Simulation summary

r²SCAN gives LaPt2Sn (P63/mmc) a density of states at the Fermi level with spin-orbit coupling of 0.51 per eV per atom.
HSE06 predicts that monoclinic LiCeCl5 (C2/c) has a calculated E_g (direct) of 2.92 eV, a calculated band gap with SOC of 2.76 eV and a calculated lowest direct energy gap with spin–orbit effects of 2.76 eV.
r²SCAN predicts that orthorhombic Mn2Pd3Au3 (Immm) has a Mn magnetic moment of 4.14 μ_B.
r²SCAN gives hexagonal CaRu2Ga3 (P6/mmm) a Ca 3d projected DOS at the Fermi level (states/eV per Ca atom) of 0.25, a Ru 4d projected DOS at the Fermi level (states/eV per Ru atom) of 0.76, a Ga 4s projected DOS at the Fermi level (states/eV per Ga atom) of 0.026 and a Ga 4p projected DOS at the Fermi level (states/eV per Ga atom) of 0.24.
r²SCAN predicts that Cu6Au3Ge (P21/m) has a heat of formation of 0.00 eV per atom.
r²SCAN gives orthorhombic Fe3Rh2Ir3 (Pmmm) an electronic DOS at the Fermi energy of 0.90 per eV per atom.
r2SCAN+U predicts that rhombohedral CaCu3MnRu3O12 (R-3) has an intraband plasma frequency of 1.35 eV, a √⟨v_F²⟩ of 1.47 ×10⁵ m/s, a product of resistivity and mean free path of 45.0 ×10⁻¹⁶ Ω m², a lowest plasma frequency ω_p of 1.32 eV, a plasma frequency along the direction where it is highest of 1.41 eV and a resistivity–mean free path product along the best axis of 42.3 ×10⁻¹⁶ Ω m².
r²SCAN predicts that NaMg3AlMo5O20 (P-1) has a mean Bader effective charge Q_B of Na of 0.91 e, a mean Bader effective charge Q_B of Mg of 1.78 e, a mean Bader effective charge Q_B of Al of 2.61 e, a mean Bader effective charge Q_B of Mo of 2.76 e and a mean Bader effective charge Q_B of O of -1.13 e.
r2SCAN+U+rVV10 gives C2H7Cl2MnNO2 (C2/c) an average QTAIM atomic volume of N of 16.1 Å^3, an average QTAIM atomic volume of H of 4.2 Å^3, an average QTAIM atomic volume of Mn of 10.7 Å^3, an average QTAIM atomic volume of C of 7.5 Å^3, an average QTAIM atomic volume of O of 15.3 Å^3 and an average QTAIM atomic volume of Cl of 30.7 Å^3.
r2SCAN+rVV10 predicts that monoclinic Ba4AuBi2As2 (C2/m) has an intraband plasma frequency of 1.73 eV, a √⟨v_F²⟩ of 6.75 ×10⁵ m/s, a product of resistivity and mean free path of 112 ×10⁻¹⁶ Ω m², a lowest plasma frequency ω_p of 0.22 eV, a plasma frequency along the direction where it is highest of 2.95 eV and a resistivity–mean free path product along the best axis of 38.7 ×10⁻¹⁶ Ω m².
r2SCAN+rVV10 gives orthorhombic SrPtSb2 (Cmcm) a heat of formation of -0.84 eV per atom.
r²SCAN gives tetragonal Hf4PdAl (I422) a Pd–Al nearest-neighbor distance of 2.59 angstrom and a Hf–Pd nearest-neighbor distance of 2.87 angstrom.
r2SCAN+rVV10 predicts that monoclinic Cs2RbLaCl6 (C2/m) has a V/N of 37.5 Å³/atom.
r²SCAN predicts that HfV2Ga4 (I4/mmm) has an abs(C_Q) for V of 5.43 MHz, a highest ν_NQR(V) of 1.16 MHz, a principal component of the electric field gradient at the gallium site of -5.80 ×10²¹ V/m², an asymmetry parameter η of the Ga EFG tensor of 0.46, an abs(C_Q) for Ga of 24.0 MHz and a highest ν_NQR(Ga) of 12.4 MHz.
r²SCAN gives orthorhombic V3CrIr4 (Cmmm) a V 3d orbital occupancy per atom of 3.8, an E_F-referenced center of mass of the occupied V 3d partial DOS of -2.40 eV, a Cr 3d orbital occupancy per atom of 5.0, an E_F-referenced center of mass of the occupied Cr 3d partial DOS of -2.19 eV, an Ir 5d orbital occupancy per atom of 7.9 and an E_F-referenced center of mass of the occupied Ir 5d partial DOS of -3.59 eV.
r²SCAN gives trigonal NbVGeC (P-3m1) a L* (CIELAB colour) of 76, a redness (a*) of 2, a color parameter b* of 3 and a C* of 4.
r²SCAN gives orthorhombic HfCrB2 (Amm2) a L* (CIELAB colour) of 76, a redness (a*) of 4, a color parameter b* of 1 and a C* of 4.
r²SCAN predicts that TiCrGe (Pnma) has an average spin moment per Cr atom including induced moments of 2.09 μ_B.
r2SCAN+U shifted to the HSE06 gap gives orthorhombic Sr3CoNbO7 (Aea2) a long-wavelength refractive index of 2.13, an optical dielectric constant of 4.55, an index of refraction n for 589 nm light of 2.24, a Δn (long-wavelength limit) of 0.049, a refractive-index anisotropy at 589 nm of 0.098 and a direct absorption onset at α = 1 μm⁻¹ of 2.67 eV.
r²SCAN gives trigonal Cs2PtHg (P-3m1) a Pt 5d projected DOS at the Fermi level (states/eV per Pt atom) of 0.077 and a Hg 5d projected DOS at the Fermi level (states/eV per Hg atom) of 0.009.
r²SCAN gives rhombohedral La4Zn3 (R-3m) a mean Bader effective charge Q_B of La of 0.98 e and a mean Bader effective charge Q_B of Zn of -1.31 e.
r2SCAN+rVV10 predicts that Ba2SnP2 (P21/c) has a bulk modulus B_0 of 39 GPa.
r2SCAN+U predicts that TbCu3Fe4O12 (Im-3) has a maximum atomic-sphere spin moment excluding 4f moments of 3.90 μ_B and an energy by which the best altermagnetic configuration is favored over the best non-altermagnetic one of -58 meV per magnetic atom.
r²SCAN predicts that rhombohedral PdAu6Zn8 (R-3) has a real part of the dielectric function at 633 nm of -18 and an imaginary part of the dielectric constant at a wavelength of 633 nm of 13.
r2SCAN+rVV10 gives GdScSb (P4/nmm) a V/N of 25.9 Å³/atom.
r²SCAN predicts that rhombohedral Ba2CmTaO6 (R-3) has an effective mass of conduction electrons within the a–b plane of 1.0 m₀ and an electron mass parallel to the c-axis of 0.92 m₀.
r²SCAN gives tetragonal Sc4CoNi3 (P4/mmm) an electronic DOS at the Fermi energy of 0.50 per eV per atom.
r2SCAN+rVV10 gives rhombohedral Cs3Zr7BCl20 (R-3c) a C11 of 39.9 GPa, a C12 of 12.4 GPa, a C13 of 14.2 GPa, a C33 of 49.4 GPa, a C44 of 18.5 GPa and a C14 of -2.7 GPa.
r²SCAN gives orthorhombic Cu7Zn2Ga2 (Imm2) a real part of the dielectric function at 633 nm of -16 and an imaginary part of the dielectric constant at a wavelength of 633 nm of 8.3.
r²SCAN predicts that La12Ni6Te (Im-3) has a La 5d projected DOS at the Fermi level (states/eV per La atom) of 1.35, a La 4f projected DOS at the Fermi level (states/eV per La atom) of 0.13, a Ni 3d projected DOS at the Fermi level (states/eV per Ni atom) of 0.29, a Te 5s projected DOS at the Fermi level (states/eV per Te atom) of 0.077 and a Te 5p projected DOS at the Fermi level (states/eV per Te atom) of 0.26.
r²SCAN gives Ag3Bi7S12 (C2/m) a C44 of 6.8 GPa, a C55 of 19.5 GPa, a C66 of 22.5 GPa, a C15 of -10.4 GPa, a C25 of -5.9 GPa and a C35 of -14.1 GPa.
r²SCAN predicts that SmIrSi3 (I4mm) has a bulk modulus B_0 of 137 GPa.